{"formula": "Al2In4P2As3Sb", "sg": "No. 1", "xc": "PBEsol", "remark": "doubtful: it includes the strain energy of another functional's geometry", "energy of mixing from Al6P2As3Sb and In6P2As3Sb in the Cm structure [meV/atom]": -3.762}
{"formula": "AlIn5P2As3Sb", "sg": "No. 1", "xc": "PBEsol", "remark": "doubtful: it includes the strain energy of another functional's geometry", "energy of mixing from Al6P2As3Sb and In6P2As3Sb in the Cm structure [meV/atom]": -3.356}